DFT results

According to r²SCAN+rVV10, rhombohedral Zr₃MnK₂S₈ (space group R3m, #160) has a nearest neighbours (Mn–S) of 2.55 Å, a nearest neighbours (Zr–S) of 2.56 Å and a nearest neighbours (K–S) of 2.92 Å.
At the r²SCAN+rVV10 level, monoclinic YCmCl₆ (space group C2, #5) shows an electron density of states mass of 18 m_e, an effective density of conduction states at 300 K of 1.9e+21 per cm³, a distance to the next conduction band of its spin of 0.08 eV, a distance to the conduction bottom of the other spin of 0.64 eV, a hole mass of 2.5 m_e and a hole mass within layers of 4.5 m_e.